Simulation summary

GaNiRuSc (space group #216) by PBEsol -> density of states within about 0.2 eV of the Fermi level 0.271 states/eV per atom, mean Fermi velocity 3.823 10⁵ m/s, shear modulus (Hill average) 73.22 GPa, Young's modulus (Hill average) 192.1 GPa, elastic constant C11 249.0 GPa, elastic constant C12 130.2 GPa